Calculated properties

According to HSE06 hybrid DFT, a (110)-oriented slab of Ir$_2$ZnAl (t ≈ 13 Å, outermost Ir atoms replaced with Sc) has a calculated energy gap of 0.00 eV. At the PBEsol+DMFT level, a (0001) slab of CrIr$_3$ [P6$_3$/mmc, No. 194] (6.4 Å slab) shows a calculated energy gap of 0.00 eV. At the HSE06 hybrid DFT level, a (010) slab of PdTeSe [P2$_1$/m, No. 11] (5.9 Å slab) shows a calculated energy gap of 0.00 eV. At the HISS level, PbSn$_4$S$_5$ [I4, No. 79] (remark: doubtful: the cells may differ in a second way, such as a distortion that only some of them made, so their differences needn't come from the stated change) shows a calculated energy gap of 0.58 eV. According to HISS+SOC, a (010) slab of double perovskite Ca$_2$ScSbO$_6$ (8.5 Å slab) has a calculated energy gap of 4.68 eV. At the HSE06 hybrid DFT level, the (100) surface of IrRh2Zn [I-4m2] (3.8 Å film) shows a calculated energy gap of 0.00 eV. At the SCAN level, Pd$_2$Bi$_2$TeSe [P2$_1$, No. 4] shows a calculated energy gap of 0.00 eV. According to HSE06 hybrid DFT, a (100) slab of MgZn$_2$Se$_3$ [I-4m2, No. 119] (4.0 Å slab) has a calculated energy gap of 3.54 eV. At the r2SCAN meta-GGA level, a (110) slab of Ti$_2$NbRh$_3$ [P4/mmm, No. 123] (4.1 Å slab) shows a calculated energy gap of 0.00 eV. According to HSE06 hybrid DFT, CsRb$_3$Na$_2$As$_2$ [P3m1, No. 156] has a calculated energy gap of 0.67 eV. According to HSE06 hybrid DFT, a (110) film of WCr3 (about 8 Å thick, with Mo for the outermost Cr) has a calculated energy gap of 0.00 eV. At the HISS level, SrZnSn$_2$ [P2$_1$/m, No. 11] shows a calculated energy gap of 0.00 eV. At the HISS+SOC level, MgPb$_2$I$_6$ [C2/m, No. 12] shows a calculated energy gap of 2.57 eV. At the HSE06 hybrid DFT level, a (100) slab of BaMg$_3$Ga$_2$ [C2/m, No. 12] (7.7 Å slab) shows a calculated energy gap of 0.00 eV. At the r2SCAN meta-GGA level, the (010) surface of K2VCl3F [Immm] (9.8 Å film) (remark: not the ground state) shows a calculated energy gap of 1.23 eV. According to r2SCAN meta-GGA, Cu3SeSCl2 [C2] has a calculated energy gap of 0.00 eV. According to r2SCAN meta-GGA, Mg$_3$Ga [Cmcm, No. 63] has a calculated energy gap of 0.00 eV. At the r2SCAN meta-GGA level, Zr4Ag4Si3Ge5 [I4mm] shows a calculated energy gap of 0.00 eV. According to r2SCAN meta-GGA, a (10-10) slab of Sc$_3$MnAl$_3$Si$_2$ [P-62m, No. 189] (17.1 Å slab) (remark: not the ground state) has a calculated energy gap of 0.00 eV. According to M06-SX, CsRb$_3$RhO$_4$ [Cm, No. 8] has a calculated energy gap of 2.86 eV. At the r2SCANh level, Rb2ScAgF6 [R-3] shows a calculated energy gap of 4.77 eV. According to r2SCAN meta-GGA, the (010) surface of NbRuP [Pnma] (7.4 Å film) has a calculated energy gap of 0.00 eV. According to HSE06 hybrid DFT, CsAc$_2$F$_7$ [Cmmm, No. 65] has a calculated energy gap of 7.64 eV. According to PBEsol+D3(BJ), NaAg11Sb4O16 [P2] (remark: doubtful: the gap is so narrow that the bands may be crossed or inverted) has a calculated energy gap of 0.10 eV. According to HISS, a (010) slab of Ga$_2$AlB$_2$P$_5$ [Cm, No. 8] (3.5 Å slab) has a calculated energy gap of 2.66 eV. According to HISS, a (110) slab of ZrCu$_2$Ga [Fm-3m, No. 225] (4.3 Å slab) has a calculated energy gap of 0.00 eV. According to HSE06 hybrid DFT, BaAu2GaAl [I-4m2] has a calculated energy gap of 0.00 eV. At the HSE12s level, a (10-10) slab of Hf$_3$RhCo$_2$Al$_3$ [P-62m, No. 189] (17.8 Å slab) shows a calculated energy gap of 0.00 eV. According to HSE06 hybrid DFT, Hf$_2$MoTi$_2$S$_5$Se$_5$ [Cm, No. 8] has a calculated energy gap of 0.00 eV. At the HSE06 hybrid DFT level, a (110) slab of VNi$_5$ [C2/m, No. 12] (12.5 Å slab) shows a calculated energy gap of 0.00 eV. At the HSE06 hybrid DFT level, a (100) slab of Pt$_4$Cu$_3$Sn [I4/mmm, No. 139] (6.0 Å slab) shows a calculated energy gap of 0.00 eV. According to HISS, Li3AcAsP [C2/m] has a calculated energy gap of 1.38 eV.